Relaxed structures from a DFT study of interstitial O near the interface of SiO2 on 4H-SiC(11-20)

They can include metastable forms and reference structures, such as a clean host or a free molecule. Learned potentials proposed many of the starting structures, and made any amorphous part.

A periodic cell (C80H4O58Si106, charge +2), relaxed in r2SCAN:
248
Lattice="10.6618 0 0 0 10.0772 0 0.455 0.5969 26.1351" pbc="T T T"
C 8.07 2.286 0.428
Si 8.112 0.48 0.522
C 4.539 7.159 0.506
Si 2.809 0.171 0.615
C 2.822 2.081 0.572
Si 4.568 5.246 0.649
Si 1.023 2.645 0.741
Si 9.926 5.314 0.73
C 9.976 7.206 0.728
Si 6.295 2.768 0.753
C 0.943 4.539 0.763
C 6.33 4.652 0.806
C 1.065 9.513 0.777
Si 1.123 7.67 0.906
C 6.868 9.261 1.188
C 8.107 8.958 1.922
Si 9.027 2.731 2.122
C 8.968 10.051 2.115
Si 0.158 0.214 2.242
Si 3.708 2.667 2.166
C 3.704 4.572 2.2
Si 3.766 7.725 2.177
C 3.753 9.619 2.168
Si 5.543 0.115 2.3
C 5.498 2.013 2.262
C 0.136 2.089 2.257
C 9.022 4.639 2.262
Si 1.923 5.166 2.276
C 2.006 7.041 2.347
Si 8.968 7.407 2.273
Si 7.209 5.068 2.355
O 7.319 6.766 2.59
Si 2.841 0.171 3.749
C 2.816 2.063 3.731
C 8.137 2.135 3.747
C 4.635 7.085 3.733
Si 1.032 2.689 3.801
Si 6.337 2.657 3.826
C 1.036 4.567 3.813
Si 4.566 5.18 3.777
Si 9.932 5.179 3.836
C 9.922 7.096 3.803
Si 1.064 7.722 3.815
C 1.049 9.613 3.757
Si 8.107 0.278 3.883
C 6.331 4.528 3.851
Si 6.359 7.689 3.912
C 6.387 9.584 3.865
Si 0.17 0.174 5.331
C 5.469 2.036 5.346
C 0.148 2.062 5.328
Si 3.691 2.677 5.313
Si 9.041 2.702 5.337
C 3.695 4.57 5.317
C 9.032 4.579 5.348
C 1.93 7.098 5.34
Si 3.706 7.719 5.318
C 3.697 9.604 5.303
C 9.046 9.62 5.305
Si 5.464 0.15 5.394
Si 1.923 5.201 5.355
Si 7.251 5.177 5.381
C 7.269 7.079 5.367
Si 9.037 7.728 5.355
C 2.808 2.058 6.844
C 4.595 7.095 6.843
Si 2.808 0.165 6.867
Si 8.143 0.17 6.887
C 8.14 2.061 6.854
Si 1.033 2.686 6.888
Si 6.359 2.676 6.896
C 1.036 4.575 6.879
C 6.361 4.562 6.89
Si 4.587 5.198 6.875
Si 9.927 5.21 6.895
C 9.93 7.106 6.867
Si 1.046 7.727 6.889
Si 6.367 7.72 6.911
C 1.035 9.614 6.862
C 6.37 9.604 6.895
C 5.471 2.057 8.419
C 10.803 2.064 8.418
Si 3.693 2.682 8.404
Si 9.029 2.687 8.419
C 3.701 4.57 8.401
C 9.034 4.575 8.408
Si 1.928 5.204 8.429
Si 7.259 5.2 8.434
C 1.931 7.1 8.407
C 7.266 7.094 8.413
Si 3.704 7.722 8.4
Si 9.039 7.726 8.423
C 3.697 9.609 8.393
C 9.032 9.613 8.401
Si 5.472 10.242 8.437
Si 10.807 10.248 8.421
C 2.8 2.056 9.921
C 8.133 2.063 9.942
C 4.603 7.095 9.912
C 9.936 7.101 9.939
C 1.026 9.619 9.949
Si 2.803 10.241 9.947
Si 1.027 2.688 9.98
Si 6.356 2.685 9.975
C 1.042 4.575 9.957
C 6.371 4.571 9.956
Si 4.596 5.201 9.952
Si 9.931 5.207 9.953
Si 1.045 7.729 9.956
Si 6.377 7.724 9.955
C 6.36 9.613 9.954
Si 8.135 10.246 9.954
C 5.456 2.065 11.506
C 10.786 2.079 11.532
Si 3.68 2.679 11.464
Si 9.017 2.691 11.491
C 3.708 4.561 11.477
C 9.047 4.578 11.475
Si 1.942 5.209 11.503
Si 7.27 5.205 11.496
C 1.941 7.102 11.472
C 7.293 7.102 11.466
Si 3.715 7.712 11.453
Si 9.063 7.734 11.489
C 3.69 9.602 11.474
C 9.021 9.62 11.477
Si 5.454 10.251 11.495
Si 10.794 10.258 11.505
C 2.747 2.035 12.937
C 4.663 7.035 12.913
C 8.096 2.047 13.012
C 6.391 4.57 13.04
Si 4.61 5.159 13.028
Si 9.964 5.232 12.997
C 9.965 7.114 13.023
Si 1.083 7.744 13.031
Si 6.396 7.74 12.982
C 1.009 9.62 13.032
C 6.318 9.63 13.017
Si 2.775 10.234 13.016
Si 8.095 10.228 13.018
Si 1.03 2.725 13.096
Si 6.343 2.689 13.07
C 1.092 4.621 13.067
Si 3.868 7.679 14.413
Si 3.578 2.594 14.468
Si 8.983 2.734 14.463
C 9.05 4.612 14.498
Si 7.302 5.301 14.521
C 2.087 7.204 14.535
C 7.274 7.16 14.521
C 3.734 9.522 14.499
C 8.998 9.558 14.494
Si 10.707 10.218 14.544
C 5.366 2.041 14.595
C 10.726 2.036 14.619
C 3.735 4.5 14.603
Si 2.003 5.327 14.622
Si 9.032 7.703 14.557
Si 5.459 10.223 14.614
H 8.504 9.935 15.398
H 2.867 2.083 15.655
O 4.765 7.253 15.745
O 0.971 5.047 15.845
O 3.069 9.475 15.82
O 5.467 2.699 15.907
O 6.45 5.005 15.879
Si 10.027 5.312 15.943
O 9.715 6.923 15.875
O 0.571 9.456 15.889
O 6.207 9.46 15.864
O 8.434 2.346 15.973
O 0.324 2.424 16.032
Si 4.997 4.296 16.004
Si 6.299 7.812 15.99
Si 1.796 8.399 15.963
Si 9.657 2.805 16.968
O 9.599 4.425 17.243
O 1.693 7.555 17.321
O 4.36 4.654 17.431
O 6.934 7.471 17.445
O 9.598 2.06 18.364
Si 1.776 7.767 18.911
Si 7.169 8.144 18.908
Si 4.565 4.247 18.969
O 8.641 8.839 18.953
O 5.878 9.112 19.128
O 4.055 2.744 19.183
O 3.364 7.984 19.177
O 0.696 8.928 19.279
O 6.131 4.315 19.354
O 3.64 10.389 19.645
O 1.409 6.457 19.798
Si 4.42 9.017 19.82
Si 9.277 2.071 19.94
O 3.725 5.212 19.93
Si 9.9 9.179 19.936
Si 3.276 1.756 20.163
O 1.692 2.052 20.162
O 7.154 7.12 20.156
O 7.733 2.418 20.254
O 9.706 0.615 20.451
Si 6.879 3.722 20.658
O 10.126 3.164 20.769
Si 2.435 5.668 20.775
Si 0.973 2.968 21.28
O 7.754 4.9 21.328
O 9.873 8.309 21.305
O 1.671 4.413 21.433
O 4.617 8.623 21.379
Si 7.167 6.379 21.584
O 3.66 1.902 21.73
O 5.791 3.357 21.786
O 3 6.589 21.988
O 5.665 6.364 22.212
Si 4.384 7.348 22.331
Si 4.959 2.257 22.584
O 5.85 0.926 22.742
O 8.108 7.081 22.71
Si 9.07 8.375 22.685
O 1.026 2.256 22.762
O 8.172 9.72 22.803
Si 7.124 10.612 23.626
O 4.285 7.895 23.855
O 10.111 8.33 23.946
O 4.522 2.827 24.036
O 9.956 3.645 23.961
O 7.814 1.963 24.067
Si 0.819 3.088 24.123
O 2.187 3.991 24.339
O 7.535 4.609 24.382
Si 8.531 3.307 24.648
O 6.491 9.723 24.849
Si 3.626 3.651 25.079
Si 3.82 8.366 25.296
O 7.539 7.422 25.444
Si 10.268 9.029 25.375
O 3.804 10.012 25.442
O 4.319 5.08 25.499
Si 7.785 5.802 25.477
O 9.172 10.232 25.464
O 0.714 2.47 25.636
O 9.395 5.609 25.629
O 0.955 9.966 25.558
H 5.968 2.889 25.745
O 2.356 7.749 25.683
H 1.917 5.533 26.022
Si 6.59 8.629 26.049

A periodic cell (C80H4O58Si106, charge +1, net moment 1 μB), relaxed in r2SCAN:
248
Lattice="10.6618 0 0 0 10.0772 0 0.455 0.5969 26.1351" pbc="T T T"
C 5.748 8.082 0.528
C 8.015 1.921 0.593
C 2.802 2.049 0.621
Si 2.701 0.136 0.658
Si 4.575 5.237 0.725
C 4.48 7.199 0.683
Si 1 2.575 0.801
Si 6.266 2.653 0.833
C 0.917 4.463 0.824
C 6.35 4.609 0.825
Si 9.892 5.209 0.821
C 9.958 7.075 0.786
C 0.935 9.469 0.808
Si 7.767 10.08 0.812
Si 1.087 7.619 0.939
C 6.068 9.437 0.932
Si 8.957 2.614 2.182
Si 3.651 2.657 2.227
C 3.668 4.554 2.247
Si 5.293 0.138 2.337
Si 10.682 0.101 2.293
C 0.062 1.988 2.29
C 5.404 2.025 2.346
C 8.984 4.542 2.308
Si 1.882 5.124 2.322
Si 3.642 7.716 2.293
Si 9.043 7.677 2.327
C 8.883 9.526 2.252
C 3.522 9.6 2.277
Si 7.236 5.142 2.357
C 1.92 6.999 2.405
O 7.402 6.933 2.572
Si 2.698 0.146 3.818
Si 8.043 0.131 3.821
C 2.738 2.04 3.782
C 8.08 2.024 3.77
Si 0.959 2.636 3.836
Si 6.306 2.65 3.847
C 0.984 4.518 3.848
C 6.319 4.557 3.847
Si 4.537 5.17 3.81
C 4.588 7.068 3.785
C 9.884 7.05 3.844
C 0.931 9.569 3.833
C 6.276 9.56 3.844
Si 9.881 5.146 3.856
Si 0.995 7.683 3.879
Si 6.317 7.705 3.898
Si 8.971 2.648 5.344
Si 3.638 2.655 5.339
C 3.656 4.547 5.346
C 3.624 9.589 5.344
Si 5.404 0.13 5.386
Si 10.73 0.134 5.376
C 5.418 2.029 5.37
C 10.742 2.024 5.37
C 8.98 4.538 5.371
Si 1.879 5.167 5.378
Si 7.21 5.174 5.392
C 1.893 7.064 5.383
C 7.216 7.069 5.377
Si 3.664 7.703 5.355
Si 8.987 7.699 5.381
C 8.953 9.584 5.351
C 2.753 2.039 6.876
C 8.082 2.036 6.883
Si 0.977 2.659 6.91
Si 6.307 2.659 6.911
C 0.989 4.548 6.906
C 6.317 4.548 6.906
Si 4.543 5.181 6.895
Si 9.878 5.178 6.906
C 4.549 7.077 6.879
C 9.882 7.075 6.895
Si 0.996 7.702 6.914
Si 6.318 7.706 6.914
C 0.972 9.589 6.901
C 6.302 9.59 6.909
Si 2.748 10.222 6.894
Si 8.076 10.221 6.901
C 5.419 2.045 8.442
C 10.751 2.045 8.448
Si 3.643 2.667 8.422
Si 8.977 2.668 8.431
C 3.657 4.556 8.425
C 8.988 4.556 8.428
Si 1.883 5.187 8.445
Si 7.214 5.187 8.441
C 1.887 7.082 8.434
C 7.22 7.081 8.425
Si 3.659 7.707 8.419
Si 8.993 7.709 8.435
C 3.643 9.595 8.422
C 8.976 9.596 8.426
Si 5.418 10.229 8.444
Si 10.75 10.229 8.445
C 2.752 2.045 9.946
C 4.563 7.084 9.932
C 8.085 2.051 9.962
Si 0.98 2.676 9.997
Si 6.31 2.675 9.984
C 0.999 4.562 9.978
C 6.329 4.562 9.971
Si 4.555 5.191 9.965
Si 9.888 5.195 9.961
C 9.895 7.089 9.955
Si 1.002 7.717 9.97
Si 6.336 7.715 9.959
C 0.979 9.608 9.977
C 6.313 9.604 9.967
Si 2.755 10.23 9.963
Si 8.088 10.234 9.967
C 5.411 2.06 11.521
Si 3.636 2.674 11.479
Si 8.974 2.685 11.498
C 3.669 4.555 11.496
C 9.008 4.572 11.487
Si 1.904 5.202 11.514
Si 7.232 5.201 11.5
C 1.904 7.096 11.486
C 7.258 7.097 11.472
Si 3.677 7.707 11.463
Si 9.026 7.729 11.495
C 3.649 9.597 11.489
C 8.98 9.615 11.494
Si 5.412 10.246 11.499
Si 10.752 10.252 11.524
C 10.743 2.074 11.556
C 4.634 7.033 12.922
C 2.706 2.036 12.958
C 8.054 2.047 13.02
Si 4.575 5.159 13.038
Si 9.931 5.233 12.998
C 9.935 7.115 13.03
Si 1.052 7.744 13.036
Si 6.365 7.741 12.98
C 6.284 9.631 13.02
Si 2.739 10.234 13.022
Si 8.061 10.229 13.028
Si 0.989 2.723 13.114
Si 6.303 2.69 13.074
C 1.058 4.619 13.083
C 6.355 4.571 13.05
C 0.973 9.621 13.056
Si 3.848 7.685 14.416
Si 3.54 2.602 14.482
Si 8.943 2.739 14.46
C 9.02 4.62 14.498
Si 7.273 5.31 14.52
C 2.066 7.207 14.532
C 7.247 7.17 14.518
C 3.706 9.528 14.492
C 8.966 9.564 14.509
C 10.684 2.034 14.644
C 5.328 2.051 14.598
C 3.704 4.506 14.624
Si 1.974 5.332 14.631
Si 9.004 7.711 14.554
Si 5.423 10.238 14.601
Si 10.678 10.212 14.574
H 8.467 9.933 15.413
H 2.838 2.097 15.678
O 4.752 7.281 15.755
O 3.034 9.5 15.807
O 5.447 2.704 15.91
O 6.431 5.018 15.884
O 0.939 5.059 15.855
Si 9.997 5.332 15.936
O 9.691 6.941 15.876
O 0.54 9.426 15.917
O 6.178 9.496 15.855
O 8.367 2.375 15.964
Si 4.982 4.301 16.012
Si 6.286 7.852 15.977
Si 1.792 8.394 15.957
O 10.919 2.444 16.058
Si 9.576 2.853 16.962
O 9.544 4.47 17.24
O 1.835 7.503 17.29
O 6.98 7.574 17.415
O 4.395 4.656 17.462
O 9.448 2.144 18.364
Si 1.963 7.788 18.865
Si 7.25 8.195 18.891
Si 4.682 4.234 18.983
O 8.767 8.793 19.015
O 3.553 8.014 19.132
O 0.879 8.984 19.105
O 4.194 2.723 19.196
O 6.018 9.226 19.194
O 6.264 4.27 19.319
O 3.694 10.395 19.72
O 1.589 6.522 19.805
Si 10.121 9.221 19.84
Si 4.546 9.06 19.863
Si 9.336 2.114 19.961
O 3.861 5.194 19.969
O 7.093 7.059 20.016
Si 3.374 1.787 20.194
O 1.803 2.128 20.152
O 9.921 0.667 20.304
O 7.818 2.421 20.448
O 10.224 3.218 20.731
Si 6.957 3.77 20.698
Si 2.577 5.7 20.797
O 10.321 8.394 21.229
Si 1.063 3.026 21.273
O 7.844 4.965 21.314
O 1.75 4.475 21.437
O 4.707 8.667 21.429
Si 7.257 6.456 21.496
O 3.748 1.967 21.758
O 5.783 3.57 21.79
O 3.154 6.602 22.013
O 5.831 6.476 22.278
O 8.321 7.263 22.378
Si 4.505 7.398 22.41
O 8.545 9.901 22.381
O 6.087 1.158 22.515
Si 9.339 8.481 22.482
Si 5.049 2.392 22.584
O 1.096 2.288 22.737
Si 7.359 10.594 23.223
O 4.329 7.882 23.947
O 10.143 8.341 23.905
O 6.718 9.329 23.993
O 8.066 1.638 24.145
O 4.589 2.84 24.069
Si 0.884 3.043 24.149
O 9.984 3.49 24.053
O 2.236 3.966 24.354
O 7.58 4.212 24.487
Si 8.641 2.985 24.825
O 7.533 6.973 24.818
Si 3.656 3.628 25.139
Si 7.202 8.484 25.249
Si 7.803 5.511 25.434
Si 3.836 8.368 25.388
Si 10.184 8.784 25.445
O 3.762 10.01 25.483
O 0.794 2.402 25.645
O 4.32 5.075 25.562
O 9.405 5.424 25.697
O 2.329 7.764 25.694
O 8.646 9.441 25.676
O 0.561 10.014 25.703
H 5.919 2.842 25.821
H 1.881 5.451 26.074

A periodic cell (C80H4O58Si106, charge +1, net moment 1 μB), relaxed in r2SCAN:
248
Lattice="10.6618 0 0 0 10.0772 0 0.455 0.5969 26.1351" pbc="T T T"
C 4.337 7.007 0.378
Si 2.752 0.144 0.646
C 2.802 2.055 0.612
C 8.114 2.123 0.584
Si 4.518 5.162 0.638
Si 8.114 0.259 0.752
Si 1.003 2.63 0.785
C 0.904 4.528 0.776
Si 9.874 5.323 0.766
C 9.922 7.198 0.788
C 1.009 9.512 0.806
Si 6.324 2.711 0.871
C 6.335 4.635 0.854
Si 1.06 7.669 0.926
C 6.389 8.465 0.982
C 6.445 9.752 1.12
Si 3.767 7.721 2.134
Si 3.664 2.696 2.213
Si 9.022 2.735 2.18
C 3.665 4.578 2.213
C 3.663 9.624 2.213
Si 0.106 0.176 2.291
C 0.109 2.062 2.297
C 9.018 4.637 2.288
Si 1.893 5.179 2.28
C 1.99 7.052 2.345
Si 9.082 7.775 2.326
C 8.984 9.649 2.291
Si 5.377 0.26 2.437
C 5.427 2.116 2.38
Si 7.258 5.187 2.361
O 7.467 6.968 2.617
C 4.644 7.103 3.706
Si 2.787 0.173 3.783
Si 8.123 0.217 3.835
C 2.785 2.071 3.769
C 8.126 2.108 3.762
Si 1.008 2.692 3.828
C 1.02 4.577 3.826
Si 4.569 5.208 3.77
Si 9.921 5.225 3.837
C 9.945 7.129 3.831
Si 1.071 7.733 3.841
C 1.025 9.619 3.809
Si 6.349 2.723 3.867
C 6.354 4.615 3.854
Si 6.371 7.752 3.872
C 6.356 9.623 3.877
Si 3.685 2.698 5.326
Si 9.021 2.711 5.338
C 3.697 4.591 5.319
Si 3.719 7.742 5.308
C 3.694 9.629 5.322
Si 0.14 0.185 5.359
Si 5.469 0.181 5.405
C 0.13 2.076 5.359
C 5.467 2.078 5.379
C 9.025 4.601 5.356
Si 1.923 5.215 5.355
Si 7.253 5.233 5.389
C 1.948 7.111 5.356
C 7.265 7.129 5.369
Si 9.044 7.758 5.372
C 9.022 9.644 5.352
C 4.599 7.119 6.845
Si 2.804 0.184 6.877
Si 8.137 0.193 6.901
C 2.801 2.079 6.863
C 8.132 2.086 6.876
Si 1.025 2.704 6.899
Si 6.356 2.707 6.914
C 1.035 4.593 6.889
C 6.362 4.595 6.901
Si 4.588 5.223 6.874
Si 9.924 5.227 6.895
C 9.933 7.123 6.887
Si 1.049 7.745 6.895
Si 6.37 7.751 6.907
C 1.03 9.632 6.886
C 6.362 9.635 6.917
C 5.466 2.084 8.44
C 10.798 2.084 8.437
Si 3.689 2.705 8.412
Si 9.024 2.71 8.426
C 3.701 4.594 8.407
C 9.034 4.597 8.419
Si 1.927 5.225 8.431
Si 7.259 5.227 8.437
C 1.934 7.121 8.418
C 7.267 7.12 8.419
Si 3.706 7.744 8.398
Si 9.041 7.749 8.429
C 3.694 9.632 8.408
C 9.028 9.637 8.422
Si 5.468 10.268 8.446
Si 10.802 10.268 8.433
C 2.797 2.078 9.934
C 4.605 7.117 9.916
C 8.13 2.085 9.957
Si 1.024 2.709 9.988
Si 6.354 2.708 9.983
C 1.042 4.596 9.966
C 6.371 4.595 9.965
Si 4.596 5.223 9.952
Si 9.93 5.229 9.956
C 9.938 7.123 9.95
Si 1.046 7.75 9.959
Si 6.379 7.748 9.954
C 1.025 9.641 9.965
C 6.358 9.636 9.966
Si 2.8 10.262 9.953
Si 8.134 10.268 9.964
C 5.454 2.087 11.517
C 10.784 2.101 11.546
Si 3.678 2.7 11.47
Si 9.015 2.712 11.497
C 3.708 4.582 11.482
C 9.047 4.6 11.482
Si 1.943 5.23 11.505
Si 7.271 5.228 11.497
C 1.943 7.123 11.477
C 7.296 7.124 11.469
Si 3.716 7.733 11.451
Si 9.064 7.756 11.493
C 3.69 9.623 11.483
C 9.02 9.642 11.49
Si 5.453 10.273 11.5
Si 10.793 10.28 11.513
C 2.744 2.056 12.945
C 4.667 7.056 12.913
C 8.095 2.069 13.02
C 6.392 4.591 13.045
Si 4.612 5.18 13.027
Si 9.965 5.254 12.999
C 9.968 7.136 13.029
Si 1.085 7.765 13.029
Si 6.399 7.761 12.979
C 1.009 9.642 13.043
C 6.319 9.651 13.022
Si 8.096 10.249 13.025
Si 2.775 10.254 13.019
Si 1.028 2.746 13.105
Si 6.343 2.709 13.073
C 1.093 4.641 13.073
Si 3.872 7.7 14.409
Si 3.578 2.615 14.471
Si 8.981 2.756 14.468
C 9.051 4.634 14.502
Si 7.303 5.323 14.521
C 2.091 7.223 14.529
C 7.277 7.181 14.518
C 3.736 9.542 14.499
C 8.999 9.579 14.504
C 5.367 2.06 14.596
C 10.723 2.055 14.635
C 3.737 4.52 14.606
Si 2.005 5.347 14.622
Si 9.035 7.724 14.558
Si 5.46 10.244 14.612
Si 10.708 10.237 14.554
H 8.505 9.953 15.409
H 2.872 2.109 15.663
O 4.769 7.277 15.744
O 0.973 5.065 15.846
O 3.068 9.496 15.82
O 5.474 2.717 15.907
O 6.451 5.028 15.882
Si 10.029 5.333 15.943
O 9.717 6.944 15.879
O 0.572 9.468 15.899
O 6.207 9.484 15.864
O 8.421 2.375 15.976
Si 5.001 4.313 16.002
Si 6.303 7.836 15.98
Si 1.801 8.413 15.953
O 0.31 2.441 16.054
Si 9.637 2.833 16.978
O 9.596 4.454 17.247
O 1.719 7.538 17.29
O 4.364 4.648 17.432
O 6.957 7.496 17.423
O 9.541 2.098 18.377
Si 1.81 7.735 18.88
Si 7.177 8.127 18.905
Si 4.567 4.195 18.957
O 8.668 8.775 19.009
O 3.401 7.939 19.144
O 5.9 9.119 19.125
O 4.02 2.703 19.152
O 0.736 8.907 19.234
O 6.134 4.216 19.337
O 3.617 10.35 19.595
O 1.43 6.413 19.743
Si 4.43 8.998 19.793
O 3.745 5.165 19.925
Si 9.961 9.154 19.938
Si 9.264 2.055 19.961
Si 3.265 1.71 20.148
O 7.082 7.045 20.091
O 1.682 2.011 20.168
O 7.723 2.365 20.328
O 9.745 0.597 20.409
Si 6.849 3.673 20.684
Si 2.44 5.625 20.741
O 10.123 3.14 20.789
Si 0.972 2.932 21.292
O 7.713 4.869 21.322
O 10.045 8.323 21.325
O 1.673 4.379 21.409
O 4.605 8.62 21.355
Si 7.158 6.364 21.549
O 3.676 1.826 21.708
O 5.729 3.365 21.798
O 2.997 6.565 21.932
O 5.679 6.407 22.237
Si 4.358 7.345 22.308
O 5.929 0.92 22.644
Si 4.963 2.199 22.582
O 8.204 7.056 22.555
Si 9.149 8.347 22.654
O 8.252 9.694 22.699
O 1.038 2.219 22.766
Si 7.136 10.471 23.558
O 4.121 7.892 23.808
O 9.932 3.484 24.025
O 10.086 8.285 23.988
O 4.503 2.682 24.058
O 7.825 1.74 24.183
Si 0.826 3.014 24.156
O 2.198 3.919 24.337
O 7.539 4.305 24.466
O 6.409 9.397 24.532
Si 8.561 3.052 24.783
O 7.198 7.009 24.953
Si 3.623 3.544 25.096
Si 3.64 8.319 25.261
Si 7.739 5.579 25.443
Si 10.204 8.963 25.438
O 4.36 4.951 25.475
O 3.733 9.961 25.47
O 9.351 5.608 25.643
O 2.155 7.763 25.623
Si 6.381 8.219 25.641
O 0.81 10.01 25.616
O 8.97 9.995 25.613
O 0.737 2.43 25.675
H 5.995 2.822 25.864
H 1.883 5.497 26.027

A periodic cell (C80H4O58Si106, charge +1, net moment 1 μB), relaxed in r2SCAN:
248
Lattice="10.6618 0 0 0 10.0772 0 0.455 0.5969 26.1351" pbc="T T T"
C 4.443 7.063 0.481
Si 2.786 0.152 0.621
C 8.04 1.97 0.554
C 2.813 2.069 0.586
Si 4.539 5.158 0.625
Si 6.263 2.554 0.743
C 6.261 4.408 0.721
Si 8.078 0.076 0.816
Si 1.016 2.658 0.768
C 0.899 4.549 0.761
Si 9.858 5.341 0.764
C 9.977 7.22 0.781
C 1.052 9.518 0.786
Si 1.112 7.671 0.907
C 6.653 8.924 1.301
O 6.929 6.578 1.69
Si 9.005 2.685 2.146
Si 3.7 2.654 2.183
C 3.683 4.56 2.205
Si 7.162 5.013 2.2
Si 3.744 7.706 2.172
C 7.229 7.823 2.239
C 3.682 9.601 2.195
Si 0.179 0.234 2.271
C 5.46 1.955 2.293
C 0.136 2.1 2.279
C 8.979 4.603 2.251
Si 1.899 5.167 2.268
Si 9.151 7.915 2.312
C 9.104 9.755 2.32
Si 5.478 10.124 2.338
C 1.991 7.039 2.355
C 4.637 7.131 3.745
Si 2.826 0.182 3.774
Si 8.153 0.242 3.847
C 2.801 2.078 3.753
C 8.137 2.114 3.76
Si 1.019 2.711 3.811
Si 6.343 2.665 3.81
C 1.008 4.589 3.815
C 6.338 4.575 3.795
Si 4.575 5.222 3.756
Si 9.889 5.219 3.794
C 9.924 7.128 3.811
Si 1.066 7.737 3.83
C 1.059 9.63 3.798
Si 6.354 7.878 3.931
C 6.356 9.718 3.938
Si 0.158 0.194 5.344
C 0.137 2.085 5.345
Si 3.682 2.721 5.312
Si 9.025 2.722 5.321
C 3.687 4.61 5.309
C 9.019 4.609 5.338
Si 1.912 5.23 5.34
Si 7.242 5.225 5.331
C 7.27 7.123 5.349
Si 3.711 7.755 5.313
C 3.702 9.643 5.33
Si 5.457 0.238 5.417
C 5.456 2.114 5.369
C 1.935 7.125 5.357
Si 9.044 7.758 5.356
C 9.039 9.646 5.355
C 4.596 7.129 6.849
Si 2.805 0.196 6.871
Si 8.142 0.202 6.893
C 2.801 2.091 6.855
C 8.133 2.096 6.865
Si 1.025 2.713 6.885
Si 6.357 2.728 6.893
C 1.03 4.602 6.88
C 6.361 4.611 6.875
Si 4.583 5.234 6.858
Si 9.918 5.236 6.876
C 9.93 7.13 6.882
Si 1.044 7.754 6.89
Si 6.368 7.757 6.894
C 1.034 9.641 6.884
C 6.365 9.646 6.914
Si 5.473 0.197 8.439
Si 10.804 0.198 8.425
C 5.468 2.093 8.427
C 10.797 2.092 8.429
Si 3.689 2.713 8.398
Si 9.023 2.717 8.412
C 3.7 4.602 8.4
C 9.031 4.604 8.409
Si 1.924 5.233 8.418
Si 7.257 5.237 8.413
C 1.933 7.128 8.416
C 7.266 7.129 8.413
Si 3.706 7.753 8.395
Si 9.041 7.756 8.42
C 3.697 9.641 8.407
C 9.03 9.644 8.421
C 2.797 2.083 9.927
Si 4.595 5.23 9.94
Si 9.928 5.234 9.943
C 4.605 7.123 9.916
C 9.937 7.128 9.947
Si 6.379 7.753 9.947
Si 2.802 10.268 9.947
C 8.13 2.091 9.952
Si 1.023 2.716 9.975
Si 6.355 2.715 9.966
C 1.04 4.602 9.959
C 6.371 4.602 9.952
Si 1.046 7.755 9.954
C 1.026 9.647 9.962
C 6.36 9.642 9.967
Si 8.136 10.272 9.958
Si 3.717 7.737 11.449
C 5.453 2.089 11.509
C 10.784 2.104 11.541
Si 3.677 2.705 11.456
Si 9.014 2.717 11.489
C 3.708 4.587 11.476
C 9.047 4.603 11.477
Si 1.941 5.234 11.495
Si 7.272 5.231 11.484
C 1.943 7.127 11.477
C 7.296 7.126 11.467
Si 9.066 7.759 11.488
C 3.691 9.627 11.483
C 9.022 9.645 11.489
Si 5.455 10.274 11.496
Si 10.796 10.282 11.507
C 2.748 2.057 12.939
C 4.667 7.059 12.916
C 8.093 2.067 13.024
C 6.391 4.59 13.04
Si 4.612 5.183 13.018
Si 9.964 5.255 12.995
C 9.968 7.137 13.029
Si 1.087 7.767 13.029
Si 6.402 7.758 12.979
C 1.012 9.643 13.041
C 6.322 9.65 13.023
Si 8.101 10.248 13.024
Si 2.778 10.255 13.016
Si 1.026 2.75 13.095
Si 6.342 2.712 13.053
C 1.095 4.644 13.068
Si 3.877 7.696 14.417
Si 3.569 2.623 14.462
Si 8.984 2.755 14.471
C 9.053 4.632 14.501
Si 7.306 5.319 14.518
C 2.094 7.229 14.535
C 7.277 7.177 14.522
C 3.734 9.547 14.509
C 9.001 9.578 14.504
C 5.369 2.053 14.609
C 10.729 2.055 14.625
C 3.739 4.521 14.602
Si 2.003 5.349 14.617
Si 9.038 7.721 14.56
Si 5.476 10.231 14.616
Si 10.712 10.236 14.551
H 8.512 9.953 15.411
H 2.88 2.111 15.662
O 0.976 5.068 15.844
O 4.771 7.27 15.751
O 3.074 9.498 15.823
O 5.49 2.713 15.89
O 6.452 5.014 15.877
Si 10.031 5.328 15.946
O 9.719 6.94 15.88
O 0.578 9.475 15.898
O 6.212 9.471 15.873
O 0.328 2.442 16.038
O 8.44 2.366 15.982
Si 4.994 4.319 16.001
Si 6.309 7.822 15.996
Si 1.801 8.415 15.969
Si 9.664 2.819 16.982
O 9.608 4.441 17.248
O 1.706 7.551 17.311
O 4.351 4.63 17.428
O 6.954 7.464 17.437
O 9.607 2.066 18.371
Si 1.804 7.728 18.91
Si 7.19 8.097 18.924
Si 4.552 4.187 18.963
O 8.67 8.77 18.982
O 5.907 9.077 19.138
O 3.955 2.717 19.161
O 3.393 7.944 19.153
O 6.125 4.175 19.31
O 0.723 8.882 19.286
O 3.668 10.349 19.611
O 1.446 6.401 19.773
Si 4.441 8.975 19.818
O 3.775 5.193 19.93
Si 9.286 2.029 19.952
Si 9.931 9.127 19.963
O 7.144 7.04 20.135
Si 3.253 1.691 20.166
O 1.663 1.945 20.19
O 7.734 2.332 20.256
O 9.727 0.571 20.436
Si 6.857 3.624 20.648
O 10.129 3.121 20.787
Si 2.464 5.611 20.766
Si 0.975 2.901 21.302
O 7.723 4.814 21.286
O 9.938 8.275 21.334
O 1.708 4.336 21.386
O 4.617 8.575 21.37
Si 7.182 6.303 21.573
O 3.659 1.817 21.723
O 5.755 3.279 21.761
O 3.017 6.533 21.977
O 5.693 6.346 22.231
Si 4.391 7.308 22.343
Si 4.951 2.176 22.596
O 8.213 6.932 22.644
O 5.853 0.858 22.743
Si 9.098 8.276 22.703
O 1.025 2.205 22.78
O 8.116 9.559 22.776
Si 7.105 10.47 23.639
O 4.23 7.876 23.84
O 7.877 1.769 24.047
O 4.494 2.766 24.027
O 9.94 3.515 24.035
O 10.12 8.275 23.971
Si 0.816 3.016 24.163
O 2.171 3.939 24.323
O 7.566 4.36 24.407
Si 8.549 3.062 24.745
O 6.434 9.597 24.827
Si 3.603 3.597 25.078
O 7.296 7.207 25.194
Si 3.768 8.33 25.294
Si 7.715 5.638 25.426
Si 10.251 8.951 25.423
O 4.273 5.035 25.458
O 3.79 9.979 25.454
O 9.333 5.611 25.649
O 2.281 7.76 25.644
O 0.861 9.999 25.592
O 9.014 9.983 25.591
O 0.741 2.431 25.679
H 5.965 2.543 25.77
H 1.873 5.537 26.018
Si 6.505 8.448 25.988
